Calculated properties

With r2SCAN, we obtain for a (111) slab of cubic CuSn₂ (Fm-3m) (11.1 Å thin film) an E_vac − E_F of 4.2 eV.
With BLYP, we obtain for tetragonal CoNiAu₂Sn₈ (I4/mmm) (remark: doubtful) an enthalpy of mixing ΔH_mix from the P4/mmm end members NiAuSn₄ and CoAuSn₄ of -0.086 meV atom⁻¹.
Calculations on a (110) slab of orthorhombic Ba₂CdP₂ (Cmc2₁) (12.9 Å thin film) with HSE06 yield a calculated smallest direct gap of 1.277 eV.
With HISS, we obtain for a neutral La vacancy in LaPd4Ag2 (I4/mmm) (28-atom cell) a D(E) averaged from about 0.4 eV below to about 0.4 eV above E_F of 0.241 states/eV per atom.
Calculations on tetragonal Ba₂Al (I4/mmm) with r2SCAN yield a cell parameter a of 4.253 angstrom and a c lattice constant of 15.15 angstrom.
With v2-sregTM, we obtain for a film with its surfaces parallel to the (001) planes of ZrNb₂Mo₂ (thickness t ≈ 9 Å (ordered-cell indices), W substitution at the outermost Mo sites) an E_vac − E_F of 4.6 eV.
With r2SCAN, we obtain for Si substituting for Al (site 2 of 2) in Sc5Al3N8 (P4mm) (16.7% Si) a cell parameter a of 4.470 angstrom, a c lattice constant of 8.433 angstrom and an average distance from the dopant site to its 6 nearest neighbors of 2.120 angstrom.
With r2SCAN, we obtain for Er substituting for Cd in cubic cadmium selenide (Fm-3m) (1/16 substitution) (remark: doubtful: it includes the strain energy of another functional's geometry) a ΔE_sub of -3.4 eV.
Calculations on trigonal InAl₃P₂Sb₂ (P3m1) with PBEsol yield a Debye temperature from elastic constants of 314.6 K.
With HSE06, we obtain for tetragonal Ba₂CaReO₆ a D(E) averaged from about 0.2 eV below to about 0.2 eV above E_F of 0.419 states/eV per atom.
With PBEsol, we obtain for Se substituting for N (site 3 of 5) in triclinic Hf₃Nb₄C₂N₅ (P1) (1/10 substitution) (remark: doubtful: two programs disagree under PBEsol) a ΔE_sub of 4.6 eV.
With PBEsol+DMFT, we obtain for the (110) surface of Fe6Co (I4/mmm) (4.0 Å film) a maximum long-time d-shell magnetic moment in the paramagnetic phase of 2.448 Bohr magnetons and a largest instantaneous d-shell magnetic moment of 2.708 Bohr magnetons.
Calculations on Sn substituting for Bi in tetragonal GdBi₂O₄Cl (P4/mmm) (12.5% Sn doping, -3% biaxial strain in the (001) plane) with PBEsol yield a cell parameter a of 3.751 angstrom, a c lattice constant of 9.033 angstrom, an average distance from the dopant site to its 4 nearest neighbors of 2.096 angstrom and a volumetric strain based on volume per atom of -0.567 %.
Calculations on Cl substituting for Te (site 1 of 2) in triclinic Sn₂S₃Te (P1) (1/4 substitution) with HSE06+D3(BJ) yield a ΔE_sub of -1.2 eV.
With PBEsol, we obtain for a (0001) slab of hexagonal Fr₂RbSb (P6₃/mmc) (12.0 Å thin film) a surface energy γ of 0.1 J/m².
With HSE06, we obtain for the (11-20) surface of AlSiCN (P3m1) (7.7 Å film) a surface energy γ of 2.6 J/m².
Calculations on the (101) surface of Ca5Mg4Y (P4/mmm) (11.4 Å film) with PBEsol yield an E_vac − E_F of 3.1 eV.
With MACE-MPA-0 (machine-learned potential), we obtain for tetragonal RhCo₂Ni₂Al₅ (P4/mmm) a formation energy per atom of -0.7 eV/atom.
With HSE06, we obtain for Pb substituting for Al (site 2 of 2) in Ga3AlAs4 (R3m) (1 in 6) a calculated HOMO-LUMO energy gap ΔE_HL of 0.000 eV.
Calculations on orthorhombic Al₃N₂P (Cmc2₁) with HSE06 yield a calculated band gap of 3.5 eV.
With PBEsol, we obtain for monoclinic PdAuSn₆Sb₂ (C2) (remark: without LO-TO splitting) a maximum zone-center phonon frequency (no LO-TO splitting) of 152 cm-1.
With HSE06, we obtain for a (001) slab of monoclinic AuSn₄Sb (C2/c) (8.8 Å thin film) an E_vac − E_F of 4.1 eV.
With PBEsol, we obtain for monoclinic Mn₃ReO₆ (P2₁/c) (remark: not the ground state; doubtful) a min. optical phonon freq. at Γ (imag. as negative) of 63.47 cm-1.
With rev-vdW-DF2, we obtain for an ultrathin sheet of monoclinic TaMoS₂Se₂ (P2/m) (2L) an E_vac − E_F of 5.7 eV.